Simulation summary

## ZrO2 [P42/nmc], -1.5% biaxial strain in the (001) plane, other dimensions held
GW (G0W0 from PBE) results
theoretical Eg^dir: 5.783 eV
experiment: ZrO2 (tetragonal, P42/nmc): smallest direct gap = 5.87 eV (film, nanostructure, 5 nm layers in Al2O3 nanolaminate, Al2O3 absorption subtracted, optical transmission and reflection)